Compound; Space group; Case; Functional; Result
Sn4SiCGe4; P1; -1% biaxial strain in the (001) plane; r2SCAN meta-GGA; "maximum first-shell bond length around germanium 2.663 angstrom; lattice strain Δd/d_0 of the (001) planes 0.655 %"
La4FeCuCo2Ge8; Cm; at 2.5 GPa; r2SCAN meta-GGA; "maximum first-shell bond length around germanium 2.577 angstrom; (V − V_0)/V_0 -2.381 %"